DFT results

crystal & space group & method & computed Eg,dir − Eg (G0W0, no excitonic effects) [eV] \\
\hline
PbSb2O6-type SrSb2O6 & P-31m & G₀W₀@r2SCAN & 0.26 \\
ordered Mg0.75Zn0.25S & P-43m & G₀W₀@r2SCAN & 0.00 \\